DFT results

[TASK] C interstitial near the nitrided SiO2–4H-SiC(11-20) interface, 0.9 Å into the amorphous SiO2 from interface 2, bonded to 1 N at charge +2, bonded to 1 H + 1 O + 2 Si at charge -2 (remark: one site in one model; the same calculation in HSE06 missed its lab check): thermodynamic transition level ε(+1/0) relative to the 4H-SiC valence band maximum = 0.01 eV
[HSE06] N on O's site near the interface of amorphous HfO2 on amorphous In3GaZn2O8, 2.6 Å into the amorphous In3GaZn2O8 from interface 1, at a site bonded to 3 In + 1 Zn (remark: one site in one model; a metastable level; the glass itself may hold the carrier; includes a wider rearrangement of the stack; not converged with the cell's size; its depth differs with its charge; this method missed its lab check): E_t − E_v (+4/+3), a-In3GaZn2O8 = 2.08 eV, E_C − E_t (+4/+3, a-In3GaZn2O8) = 0.18 eV, E_t − E_v (+4/+3), a-HfO2 = 2.39 eV, E_C − E_t (+4/+3, a-HfO2) = 3.16 eV, E_t − E_v (+3/+2), a-In3GaZn2O8 = 2.20 eV, E_C − E_t (+3/+2, a-In3GaZn2O8) = 0.07 eV
[rev-vdW-DF2] (OH + H)/Si(100)-(2×1) with one pair on every dimer and all pairs oriented alike along the row, band of the Si-O stretch of OH bonded to Si (2 modes per cell) at the reacting site before the step O-H* + MoO2Cl2 → O-MoO2Cl* + HCl, 1.2 nm² cell: intensity-weighted mean harmonic frequency = 783 cm⁻¹
[optB86b-vdW on r2SCAN geometries] TaN in P-6m2, dissolved Cr, rich limits set by the pure elements or spontaneous vacancies, ignoring other compounds (remark: not checked against measurements): Ta-rich equilibrium activation enthalpy of interstitial diffusion, with its most stable site as the zero of energy = 9.72 eV, N-rich equilibrium activation enthalpy of interstitial diffusion, with its most stable site as the zero of energy = 12.39 eV